Calculated properties

sheet of NbOI2-type NbOClBr, Cl side up and Br side down, relaxed from a polar initial structure by HSE06 on r²SCAN+rVV10 geometries (remark: not checked against measurements) -> 2D polarization (in-plane) 133 pC/m, electric potential of the vacuum above relative to the vacuum below -0.453 V, effective charge from the dipole moment per metal atom divided by its polar displacement 9.6 e
2D SiGeS2 (SnS prototype), top Si+S, bottom Ge+S, relaxed from a polar initial structure by r²SCAN+rVV10 (remark: not checked against measurements; the polarization's branch is taken from another method; another form is lower than the polar one) -> 2D polarization (in-plane) 604 pC/m, effective charge from the dipole moment per metal atom divided by its polar displacement 3.9 e